Calculated properties

Al3BN2P2 [P-4m2], under biaxial strain of +1.6% in the (001) plane / hybrid DFT (HSE06) / atomic volume: 13.0 Å³/atom
CdZn3Se3Te [Cm], +1.5% uniaxial strain along [001] / DFT (r2SCAN) / atomic volume: 25.8 Å³/atom
Cu6GeZn [P-6m2] / SevenNet-0 (machine-learned potential) / bulk modulus: 117 GPa
GeLi2Se2Te [Imm2] / DFT (r2SCAN) / atomic volume: 25.8 Å³/atom